CrB-type yttrium monosilicide by DFT (r2SCAN) -> total magnetic moment per atom 0.00 Bohr magnetons per atom
ScVGe in I4/mmm by DFT (r2SCAN) -> total magnetic moment per atom 0.00 Bohr magnetons per atom
cubic TiNbFe2 in #225 by DFT (PBEsol) -> total magnetic moment per atom 0.21 Bohr magnetons per atom
monoclinic Fe3TiO6 in #8 by r2SCAN+U -> total magnetic moment per atom 0.40 Bohr magnetons per atom
orthorhombic Ti2O (dititanium monoxide) in #58 by DFT (r2SCAN) -> total magnetic moment per atom 0.00 Bohr magnetons per atom
tetragonal ordered LiHg0.5Zn0.5I2 in #121 by DFT (r2SCAN) -> total magnetic moment per atom 0.00 Bohr magnetons per atom
orthorhombic GaHfSbO6 in #18 by r2SCAN+rVV10 -> total magnetic moment per atom 0.00 Bohr magnetons per atom
monoclinic Ag3Ga2P3 in #6 by r2SCAN+rVV10 -> total magnetic moment per atom 0.00 Bohr magnetons per atom
orthorhombic CuMnCrO4 in #74 by r2SCAN+rVV10 -> total magnetic moment per atom 0.00 Bohr magnetons per atom
Co2PdZn2 in I4/mmm by DFT (r2SCAN) (remark: the magnetic order is undecided) -> total magnetic moment per atom 0.71 Bohr magnetons per atom
ThZr3Pt4 in Pmc21 by DFT (r2SCAN) -> total magnetic moment per atom 0.00 Bohr magnetons per atom
TaTcO4 in I41md by DFT (r2SCAN) -> total magnetic moment per atom 0.00 Bohr magnetons per atom
Nb2Te5 in Cmcm by r2SCAN+rVV10 (remark: the magnetic order is undecided) -> total magnetic moment per atom 0.01 Bohr magnetons per atom
KSr2Ni2O6 in P-1 by r2SCANh (remark: the magnetic order is undecided) -> total magnetic moment per atom 0.09 Bohr magnetons per atom
monoclinic Ag3Sn6As in #6 by DFT (r2SCAN) -> total magnetic moment per atom 0.00 Bohr magnetons per atom
monoclinic AuSe3 in #13 by optB86b-vdW -> total magnetic moment per atom 0.00 Bohr magnetons per atom